Calculated properties

We ran hybrid DFT (HSE06) on YScF6 (Fm-3m, cubic) and found that its calculated smallest direct gap is 9.380 eV.
We ran HSE06+D3(BJ) on SnPtS2Se2 (P3m1, trigonal) and found that its calculated band gap is 1.0 eV.
We ran SevenNet-l3i5 (machine-learned potential) on ordered Mg0.8Zn0.2Te (R3m, rhombohedral) and found that its shear modulus (Hill average) is 12.79 GPa, its Young's modulus (Hill average) is 33.97 GPa, its elastic constant C11 is 53.39 GPa, its elastic constant C12 is 24.28 GPa, its elastic constant C13 is 20.80 GPa and its elastic constant C33 is 57.42 GPa.
When caesium (R-3m, rhombohedral) is calculated with r2SCAN+SOC, the resistivity times mean free path, ρλ (in the basal plane) is 31.52 10⁻¹⁶ Ω m² and the resistivity times mean free path, ρλ (along c) is 31.52 10⁻¹⁶ Ω m².
When CuAlSTe (I212121, orthorhombic) is calculated with PET-MAD-S 1.6 (machine-learned potential), the volume is 23 Å³ per atom.
We ran r2SCAN+D4 on BaLa2S4 (Fd-3m, cubic) (remark: doubtful: it includes the strain energy of another functional's geometry) and found that its formation energy is -2.5 eV per atom.
We ran LDA (VWN) on Zr3In (P63/mmc, hexagonal) and found that its calculated band gap is 0.0 eV.
When CaSc2O4 (Fd-3m) is calculated with DFT (r2SCAN), the lowest optical phonon at the zone centre (negative if imaginary) is 158.0 cm⁻¹, the mean lattice thermal conductivity at 300 K is 13.76 W/(m K) and the mean lattice thermal conductivity at 300 K with a single isotope of each element is 13.81 W/(m K).